Relaxed structures from a DFT study of interstitial O near the interface of SiO2 on 4H-SiC(1-100)

They can include metastable forms and reference structures, such as a clean host or a free molecule. Learned potentials proposed many of the starting structures, and made any amorphous part.

A periodic cell (C160H8O139Si224, charge -1, net moment 1 μB), relaxed in HSE06:
531
Lattice="12.3112 10.0772 0 -12.3112 10.0772 0 -0.1149 0.7693 25.09" pbc="T T T"
Si -4.684 5.166 0.202
Si 4.54 5.272 0.183
C -4.546 7.07 0.209
C 7.771 7.077 0.218
C -7.697 7.177 0.18
C 4.615 7.192 0.167
H -9.262 10.027 0.199
H 3.041 10.027 0.19
Si -4.684 15.245 0.195
Si 4.531 15.357 0.188
Si 1.489 5.29 0.321
C 1.496 7.182 0.251
Si 1.487 15.376 0.33
C 1.504 17.265 0.259
Si -1.561 5.148 0.368
C -1.569 7.039 0.376
Si -1.558 15.225 0.367
C -1.56 17.118 0.381
Si 3.039 2.781 1.121
C -3.155 4.54 1.146
Si -6.148 7.745 1.075
Si -9.239 7.758 1.149
Si 3.063 7.759 1.139
Si 6.172 7.769 1.068
Si -6.192 12.725 1.087
Si 3.03 12.862 1.136
C -6.228 14.643 1.058
C -3.153 14.623 1.143
C 6.079 14.65 1.07
Si -3.122 2.698 1.246
Si -0.011 2.652 1.174
C -0.006 4.537 1.185
C 3.042 4.676 1.193
Si -3.1 7.767 1.201
Si -0.029 7.761 1.19
Si 9.222 7.756 1.215
C -9.277 9.624 1.22
C -0.072 9.639 1.208
C 3.048 9.628 1.213
C -3.122 9.66 1.166
C 6.172 9.654 1.18
C 9.195 9.653 1.201
Si -0.01 12.727 1.173
Si -3.119 12.774 1.234
Si 6.101 12.769 1.157
C -0.004 14.616 1.189
C 3.039 14.752 1.2
Si -0.021 17.838 1.195
C -0.077 19.717 1.214
C -6.175 9.551 1.413
C 1.536 2.087 2.038
Si -7.74 10.28 2.042
Si 4.596 10.278 2.035
C -7.748 12.172 1.99
C 1.535 12.163 2.045
C 4.554 12.176 2.017
C -1.564 2.081 2.087
Si -10.812 10.27 2.056
Si -4.635 10.274 2.08
Si -1.594 10.264 2.092
Si 1.501 10.27 2.052
Si 7.669 10.266 2.105
Si 10.726 10.264 2.111
C -4.667 12.161 2.069
C -1.56 12.159 2.084
C 7.637 12.161 2.083
Si -6.197 5.206 2.892
Si -3.128 5.214 2.924
Si 6.116 5.206 2.869
C -6.157 7.092 2.885
C 3.058 7.136 2.927
C 6.154 7.112 2.863
Si -3.127 15.287 2.922
C 3.059 17.212 2.938
Si -0.024 5.202 2.954
Si 3.052 5.247 2.951
C -3.101 7.11 2.954
C -0.022 7.101 2.95
Si -0.024 15.278 2.957
Si 3.05 15.327 2.96
C -3.097 17.184 2.963
C -0.02 17.179 2.955
Si -1.566 2.704 3.842
Si 1.519 2.706 3.817
C -4.66 4.587 3.813
C -1.58 4.591 3.823
C 1.516 4.596 3.846
C 4.591 4.596 3.806
Si -4.644 7.737 3.817
Si -1.562 7.734 3.838
Si 1.516 7.745 3.827
Si 4.609 7.748 3.787
Si 7.667 7.731 3.818
Si -7.702 7.751 3.795
C -10.812 9.634 3.836
C -7.729 9.64 3.836
C 1.504 9.633 3.83
C 4.599 9.637 3.814
Si -7.731 12.781 3.782
Si -4.656 12.778 3.822
Si -1.566 12.779 3.839
Si 1.516 12.782 3.823
Si 4.572 12.783 3.806
Si 7.657 12.78 3.839
C -4.663 14.668 3.805
C -1.579 14.668 3.824
C 4.587 14.67 3.818
Si -1.558 17.808 3.845
Si 1.518 17.824 3.833
C -4.632 9.625 3.858
C -1.573 9.621 3.854
C 7.671 9.621 3.859
C 10.738 9.619 3.866
C 1.515 14.672 3.852
Si -0.029 0.184 4.729
C -0.025 2.081 4.714
Si -9.266 10.26 4.713
Si -6.184 10.261 4.705
Si -3.103 10.259 4.737
Si -0.03 10.261 4.721
Si 3.05 10.258 4.702
Si 6.127 10.261 4.713
Si 9.206 10.257 4.74
C -9.261 12.157 4.697
C -6.195 12.155 4.687
C -3.107 12.156 4.719
C -0.026 12.158 4.715
C 3.046 12.154 4.706
C 6.115 12.154 4.697
C 9.205 12.153 4.724
Si -4.65 5.226 5.589
Si -1.573 5.226 5.597
Si 1.508 5.225 5.616
Si 4.591 5.223 5.579
C -7.713 7.121 5.584
C -4.64 7.117 5.597
C -1.563 7.116 5.612
C 1.513 7.119 5.611
C 4.6 7.121 5.575
C 7.669 7.115 5.595
Si -4.651 15.299 5.583
Si -1.573 15.301 5.598
Si 1.507 15.303 5.621
Si 4.589 15.303 5.589
C -1.563 17.191 5.617
C 1.512 17.197 5.617
Si -0.034 2.706 6.482
C -3.105 4.594 6.484
C -0.042 4.596 6.498
C 3.054 4.595 6.493
Si -6.176 7.745 6.474
Si -3.102 7.743 6.49
Si -0.03 7.742 6.501
Si 3.06 7.739 6.481
Si 6.134 7.742 6.472
C -9.269 9.63 6.49
C -6.178 9.632 6.482
C -3.094 9.631 6.508
C -0.03 9.629 6.497
C 3.048 9.628 6.481
C 6.132 9.63 6.484
C 9.213 9.629 6.509
Si -9.266 12.781 6.465
Si -6.186 12.778 6.45
Si -3.102 12.781 6.487
Si -0.035 12.783 6.483
Si 3.042 12.781 6.472
Si 6.125 12.78 6.46
Si 9.21 12.782 6.492
C -6.19 14.667 6.463
C -3.106 14.671 6.482
C -0.043 14.672 6.501
C 3.053 14.671 6.499
C 6.122 14.667 6.468
Si -3.103 17.818 6.492
Si -0.03 17.819 6.506
Si 3.059 17.818 6.487
C -0.031 19.707 6.503
C -7.722 12.154 7.321
C -4.647 12.156 7.348
C 4.588 12.153 7.326
C -1.56 2.087 7.396
C 1.498 2.079 7.354
Si -10.806 10.261 7.378
Si -7.721 10.258 7.351
Si -4.639 10.263 7.367
Si -1.559 10.266 7.394
Si 1.506 10.261 7.372
Si 4.589 10.258 7.352
Si 7.672 10.262 7.37
Si 10.751 10.265 7.396
C -1.561 12.165 7.394
C 1.496 12.155 7.357
C 7.664 12.155 7.352
C -6.166 7.116 8.244
C 6.144 7.115 8.242
Si -6.189 15.3 8.227
Si 6.123 15.302 8.231
Si -3.102 5.228 8.259
Si -0.05 5.225 8.278
Si 3.054 5.221 8.277
C -3.099 7.121 8.267
C -0.038 7.118 8.286
C 3.062 7.116 8.269
Si -3.103 15.304 8.258
Si -0.051 15.302 8.28
Si 3.053 15.299 8.282
C -3.101 17.197 8.268
C -0.039 17.195 8.291
C 3.06 17.193 8.274
Si 1.487 2.697 9.12
C -4.655 4.595 9.092
C 1.488 4.587 9.144
Si -7.689 7.731 9.14
Si -4.636 7.748 9.146
Si 1.513 7.742 9.148
Si 4.622 7.731 9.138
Si 7.674 7.747 9.147
C -7.715 9.615 9.118
C -4.629 9.633 9.14
C 4.596 9.615 9.118
C 7.681 9.633 9.142
Si -7.718 12.781 9.07
Si -4.648 12.784 9.112
Si 1.486 12.774 9.122
Si 4.593 12.782 9.075
Si 7.664 12.785 9.116
C -4.656 14.672 9.09
C 1.487 14.664 9.148
Si -1.559 2.713 9.181
C -1.584 4.605 9.208
C 4.608 4.593 9.161
Si -1.58 7.748 9.18
C -10.812 9.629 9.157
C -1.553 9.637 9.173
C 1.501 9.629 9.152
C 10.757 9.637 9.175
Si -1.56 12.79 9.18
C -1.585 14.682 9.209
C 4.608 14.67 9.165
Si -1.582 17.825 9.182
Si 1.512 17.819 9.153
C -9.259 12.123 9.902
C -6.202 12.146 9.947
C 3.052 12.123 9.905
Si -9.251 10.226 10.002
Si 3.06 10.226 10.001
Si -6.182 10.264 9.984
Si -3.094 10.274 10.039
Si 6.128 10.264 9.985
Si 9.217 10.274 10.041
C 6.109 12.147 9.95
C -3.116 12.157 10.012
C 9.196 12.157 10.014
C -0.014 2.097 10.102
Si -0.023 10.27 10.08
C -0.015 12.174 10.102
Si -0.024 20.347 10.083
Si -4.663 5.235 10.836
Si -4.664 15.311 10.834
Si 1.48 5.234 10.908
C -7.645 7.113 10.925
C -4.63 7.134 10.93
C 1.517 7.125 10.926
C 4.666 7.113 10.924
C 7.679 7.134 10.931
Si 1.479 15.312 10.913
C 1.516 17.202 10.93
Si 4.647 5.219 10.969
Si -1.596 5.257 11.012
C -1.601 7.151 10.987
Si -1.597 15.334 11.013
Si 4.648 15.297 10.973
C -1.603 17.228 10.99
Si -9.276 12.776 11.598
Si 3.035 12.777 11.6
C 3.032 4.587 11.729
C -6.172 9.68 11.75
Si -6.244 12.753 11.697
Si 6.067 12.754 11.7
C 3.032 14.665 11.733
C -3.193 4.565 11.775
Si 3.109 7.696 11.764
Si -6.135 7.807 11.823
Si -0.032 7.761 11.802
Si 6.175 7.806 11.824
C -9.236 9.569 11.784
C 3.075 9.568 11.783
C -3.089 9.698 11.829
C 6.138 9.68 11.751
C 9.221 9.697 11.831
Si -3.103 12.763 11.781
Si 9.209 12.764 11.783
C -6.105 14.625 11.84
C -3.194 14.642 11.774
C 6.207 14.626 11.844
Si -0.033 17.838 11.805
Si 3.11 17.773 11.767
Si -0.013 2.751 11.915
C -0.047 4.648 11.918
Si -3.138 7.821 11.865
C -0.018 9.625 11.878
Si -0.015 12.829 11.915
C -0.049 14.725 11.922
Si -3.14 17.898 11.867
C -0.019 19.702 11.881
C 1.615 2.051 12.643
Si -7.719 10.282 12.638
Si 4.591 10.281 12.638
C 1.613 12.129 12.642
C -7.797 12.171 12.575
C -4.709 12.2 12.621
C 4.514 12.171 12.58
C 7.603 12.201 12.623
C -1.576 2.088 12.704
Si -10.739 10.221 12.681
Si 1.571 10.223 12.68
Si -4.662 10.334 12.657
Si 7.648 10.335 12.658
C -1.578 12.166 12.703
Si -1.549 10.294 12.784
Si 10.762 10.293 12.787
O -3.618 4.942 13.127
O -3.621 15.022 13.126
O 3.278 6.924 13.216
O 3.28 17.002 13.219
O -0.079 7.099 13.301
O -0.083 17.176 13.304
Si 2.983 5.335 13.432
O -5.924 7.509 13.45
Si 2.984 15.413 13.435
O 6.385 7.513 13.452
O -3.341 7.57 13.494
Si -5.161 14.524 13.502
Si 7.153 14.523 13.504
O -3.344 17.649 13.498
Si 0.077 5.505 13.604
Si 0.076 15.582 13.61
H -1.644 2.479 13.728
H -1.645 12.556 13.727
O 2.123 2.526 13.922
O 2.119 12.605 13.921
O -4.998 12.914 13.858
O 7.314 12.912 13.861
H -7.678 9.833 14.043
H 4.631 9.831 14.043
Si -8.549 12.859 14.109
Si 3.757 12.859 14.111
O 1.56 5.249 14.175
O -10.575 9.712 14.209
O -4.701 9.731 14.171
O 1.738 9.72 14.21
O 7.608 9.734 14.173
O 1.56 15.327 14.177
O 3.996 4.406 14.304
Si -4.653 8.104 14.323
Si 7.656 8.108 14.326
O 3.995 14.483 14.309
O -1.484 9.841 14.359
O 10.822 9.838 14.362
O -5.682 5.12 14.837
O -0.923 5.085 14.798
O -5.692 15.2 14.831
O -0.92 15.165 14.808
O -8.111 12.173 15.475
O 4.182 12.173 15.482
O 2.797 7.751 15.744
Si 1.77 9.012 15.658
Si 1.771 19.085 15.661
O 2.795 17.822 15.75
O -4.652 7.83 15.914
O 7.658 7.841 15.919
Si -1.122 9.424 15.888
Si -1.121 19.5 15.891
O 0.244 8.545 15.953
O 0.243 18.617 15.954
Si -0.967 4.683 16.364
O -7.227 6.419 16.447
O 5.08 6.421 16.449
Si -0.969 14.762 16.375
Si -6.201 15.247 16.361
Si 6.112 15.246 16.363
O -1.285 3.099 16.451
O -1.285 13.178 16.456
O -2.348 8.673 16.587
O -2.348 18.759 16.603
O -10.013 10.109 16.733
O 2.298 10.11 16.738
Si -8.314 7.535 16.834
Si 3.994 7.537 16.83
O -0.806 10.704 16.799
O 11.514 10.704 16.798
Si -8.104 12.923 16.912
Si 4.2 12.927 16.915
O -6.822 13.876 16.943
O 5.49 13.871 16.942
O 2.959 3.855 17.096
O 0.46 4.928 17.124
O -2.174 5.45 17.09
O -7.677 9.033 17.079
O 4.633 9.034 17.082
O 2.964 13.943 17.124
O 0.458 15.007 17.139
O -2.173 15.533 17.1
O -4.873 5.267 17.226
Si -3.8 8.363 17.229
Si 8.513 8.355 17.238
O -4.87 15.358 17.21
Si -0.612 2.042 17.474
Si -0.61 12.119 17.475
O 0.936 2.43 17.715
Si -8.708 10.158 17.709
Si 3.602 10.158 17.709
O 0.944 12.502 17.695
Si 1.538 3.929 17.837
Si 1.532 14.003 17.85
O -4.52 9.646 17.946
O -8.117 11.651 17.911
O 4.197 11.653 17.919
Si -3.511 5.538 17.997
O 7.794 9.644 17.968
Si -3.515 15.601 18.006
O 3.268 7.121 18.22
O 3.285 17.19 18.227
O -3.636 7.143 18.319
O -3.64 17.215 18.327
O -1.278 2.153 18.931
O -1.253 12.237 18.937
O -3.44 4.378 19.141
O -3.452 14.427 19.126
O -9.121 9.606 19.171
O 3.197 9.613 19.178
O 1.803 4.349 19.368
O 1.783 14.401 19.391
Si -4.299 10.223 19.489
Si 8.018 10.22 19.505
Si -8.965 8.038 19.561
Si 3.34 8.037 19.558
O -2.726 9.795 19.627
O 9.585 9.8 19.649
O -4.403 11.875 19.71
O 7.887 11.882 19.779
O -7.504 7.798 20.18
O 4.816 7.802 20.156
Si -3.8 13.325 20.316
Si 8.545 13.351 20.315
O -0.61 8.19 20.358
O -5.284 9.305 20.439
O 2.079 17.716 20.448
O -0.615 18.269 20.408
Si -1.038 2.193 20.533
O 2.084 7.646 20.463
O 6.998 9.35 20.469
Si -1.056 12.26 20.545
Si -1.648 9.395 20.753
Si -1.644 19.483 20.78
Si 1.21 4.364 20.87
Si 1.189 14.43 20.895
O 0.187 3.12 21.007
O 0.401 5.767 21.047
O 0.162 13.194 21.045
O -2.416 2.826 21.089
Si 0.616 7.373 21.072
Si -6.212 8.122 21.094
Si 6.107 8.098 21.075
O -0.79 10.743 21.054
O 11.522 10.758 21.06
O -2.441 12.871 21.086
O 0.408 15.846 21.08
Si 0.631 17.453 21.096
O -5.418 6.71 21.296
O 6.945 6.725 21.251
O -4.49 14.329 21.414
O 7.766 14.288 21.425
O 2.427 4.17 21.943
O -2.628 8.976 21.956
O 9.673 9.019 21.984
O 2.423 14.224 21.961
O -6.405 12.149 22.074
Si -4.533 5.67 22.177
Si -4.504 15.758 22.163
O -3.09 6.438 22.359
O -3.066 16.544 22.362
O 5.487 8.375 22.534
O -6.82 8.463 22.539
O 0.636 7.91 22.582
O 0.702 18.002 22.598
Si -2.946 7.901 23.081
O 2.94 8.98 23.14
Si -2.933 17.993 23.093
O -9.324 9.08 23.208
Si 2.755 4.51 23.489
Si -6.138 11.684 23.503
Si 2.74 14.586 23.508
Si 4.476 8.939 23.633
O -4.996 5.462 23.731
Si 1.41 8.8 23.662
Si -7.769 9.031 23.697
O -11.549 10.318 23.711
O 0.774 10.309 23.709
O -4.985 15.583 23.715
Si 1.457 18.909 23.679
O 4.091 5.433 23.764
O 4.966 10.503 23.767
O -4.601 11.027 23.761
O 4.092 15.488 23.772
O 1.467 5.42 23.917
O -4.314 8.236 23.929
O 8.012 8.26 23.944
O -1.805 10.958 23.914
O 7.647 10.985 23.886
O 10.491 10.953 23.921
O 1.459 15.499 23.926
H -1.629 5.496 24.048
H -1.619 15.583 24.046
O -1.668 8.111 24.061
O -7.195 10.488 24.069
O -1.651 18.202 24.068
Si -0.331 1.042 24.59
O 2.858 3.269 24.568
Si -0.329 11.12 24.582
Si 6.173 11.198 24.58
Si -3.263 11.307 24.572
Si 9.069 11.287 24.628
O 2.857 13.34 24.582
O -6.27 12.834 24.717
O -0.099 2.659 24.788
O -0.076 12.734 24.789
O 5.961 12.804 24.77
O -3.196 12.925 24.826
O 9.08 12.906 24.837
